DFT (PBE) predicts that cubic TbPd₄In₃ intermetallic (Im3̄m) (remark: 4f moments left out) has a net moment of 0.00 μB per atom.